bare Rh(111), band of the antisymmetric deformation of CH3 bonded to Al (mixed with the antisymmetric deformation of CH3 bonded to Al and Rh; 3 modes per cell) at the reacting site after the step AlMe3 → AlMe2* + Me*, 1.0 nm² cell by GGA-PBEsol (remark: such values missed their lab check in r2SCAN+rVV10; the product may have lower forms) → ω_harm (intensity-weighted mean) 1361 cm⁻¹
(0001)-oriented β-Si3N4 with 6.0 NH2 and 6.0 NH surface species per nm², band of the Si-N stretch of NH2 bonded to Si (mixed with the motion of the slab's own bonds; the lower in wavenumber of 2 such; one mode per cell) at the reacting site after the step Ru(dmbd)(CO)3 → Ru(dmbd)(CO)2* + CO (dmbd = 2,3-dimethylbutadiene), supercell cross-section 1.5 nm² by r2SCAN+rVV10 (remark: such values missed their lab check in r2SCAN+rVV10; the product may have lower forms) → band position (harmonic approximation) 808 cm⁻¹, harmonic freq. (deuterated, H → D) 775 cm⁻¹
α-cristobalite SiO2(101) with 4.9 single silanols per nm², band of the Hf-O stretch of OH bonded to Hf (mixed with the bend of OH bonded to Hf; the 2nd highest in wavenumber of 3 such; one mode per cell) at the reacting site before the step Hf-O-H* + ZnEt2 → Hf-O-ZnEt* + C2H6 (earlier: HfCl4 binds at O-H and loses Cl as HCl, then H2O replaces the grafted group's Cl with OH, releasing HCl (three times)), 1.6 nm² cell by rev-vdW-DF2 (remark: such values missed their lab check in r2SCAN+rVV10; less sure, as it couples to atoms that were held) → band position (harmonic approximation) 609 cm⁻¹
carbon (Fd-3m), defect pair of a carbon interstitial and a substitutional sulfur impurity, charge +2, C1 symmetry, local vibrational mode: the 2nd highest of 3 found about its light atoms, mostly of atoms other than the defect's C by PBEsol at r2SCAN's lattice → harmonic wavenumber ν̃ 1530 cm⁻¹
Si(110) with adsorbed H covering the rest of the surface, band of the Si-H stretch of SiH bonded to three Si (2 modes per cell) beside the reacting site before the step SiH3CH3(g) → SiH3* + CH3* (at two bonded surface atoms (bare Si and bare Si)), supercell cross-section 1.3 nm² by r2SCAN+rVV10 → ω_harm (intensity-weighted mean) 2156 cm⁻¹, ν_anh (Morse estimate) 2077 cm⁻¹, harmonic freq. (deuterated, H → D) 1551 cm⁻¹
wurtzite gallium mononitride (P6_3mc), defect pair of a nitrogen interstitial and a silicon dopant on a gallium site, charge +1, Cs symmetry, local vibrational mode: the 2nd highest of 11, shared by the defect's N and Si by RPBE at r2SCAN's lattice → harmonic wavenumber ν̃ 861 cm⁻¹
hydroxyl-terminated monoclinic HfO2(-111) with 2.3 terminal and 2.3 bridged OH per nm², band of the rock of CH3 bonded to C (mixed with the twist of CH2 bonded to C and S; rock of CH2 bonded to C and S; one mode per cell) at the reacting site after the step OH* + EtSH → SEt* + H2O, supercell cross-section 1.3 nm² by rev-vdW-DF2 (remark: such values missed their lab check in r2SCAN+rVV10; the product may have lower forms) → band position (harmonic approximation) 1006 cm⁻¹
a-InGaZnO4 with 6.9 surface OH sites per nm², band of the bend of OH bonded to Ga and In (the lower in wavenumber of 2 such; one mode per cell) at the reacting site before the step O-ZrCl3* + H2O → O-ZrCl2(OH)* + HCl (earlier: ZrCl4 binds at O-H and loses Cl as HCl), supercell cross-section 1.2 nm² by rev-vdW-DF2 (remark: such values missed their lab check in r2SCAN+rVV10; one small patch, and a learned potential made the glass; other bonds also changed, which the equation doesn't show; less sure, as it couples to atoms that were held) → band position (harmonic approximation) 790 cm⁻¹
bare Ru(0001), gain peak (mostly the umbrella of CH3 bonded to N) in the infrared difference spectrum (after less before, reacting groups only, field normal to the surface, 20 cm-1 line width) of the step Ta(NMe2)5 → Ta(NMe2)4* + NMe2*, 1.0 nm² cell by r2SCAN+rVV10 (remark: such values missed their lab check in r2SCAN+rVV10; the product may have lower forms) → band position (harmonic approximation) 1451 cm⁻¹
hydroxylated alpha-Al2O3 (0001) carrying 15.3 × 10¹⁴ bridging OH/cm², band of the twist of CH2 bonded to C and Ru (mixed with the rock of CH3 bonded to C; rock of CH2 bonded to C and Ru; one mode per cell) at the reacting site after the step Ru(dmbd)(CO)3 → Ru(dmbd)(CO)2* + CO (dmbd = 2,3-dimethylbutadiene), supercell cross-section 1.4 nm² by rev-vdW-DF2 (remark: such values missed their lab check in r2SCAN+rVV10; the product may have lower forms) → band position (harmonic approximation) 1003 cm⁻¹
C-type yttrium sesquioxide, defect pair of a zirconium dopant on an yttrium site and a silicon dopant on an yttrium site, charge 0, C1 symmetry, local vibrational mode: the highest of 3 by RPBE at r2SCAN's lattice (remark: its lab check passed, but had no case like this) → harmonic wavenumber ν̃ 736 cm⁻¹
4H-carborundum, defect pair of a carbon interstitial and a vanadium dopant on a silicon site, 4H polytype, charge +3, Cs symmetry, local vibrational mode: the highest of 4, an asymmetric C-C-C stretch by HSE06 at r2SCAN's lattice → harmonic wavenumber ν̃ 1420 cm⁻¹
Ge(111), with one Cl on each top Ge atom, band of the Ge-Cl stretch of Cl bonded to Ge (9 modes per cell), 1.2 nm² cell by r2SCAN+rVV10 → ω_harm (intensity-weighted mean) 434 cm⁻¹
bare Mo(110), band of the Si-Cl stretch of Cl bonded to Mo and Si (mixed with the Mo-Si stretch of Si bonded to three Cl and Mo; one mode per cell) at the reacting site after the step SiCl4 → SiCl3* + Cl*, 1.1 nm² cell by r2SCAN+rVV10 (remark: such values missed their lab check in r2SCAN+rVV10; the product may have lower forms) → band position (harmonic approximation) 389 cm⁻¹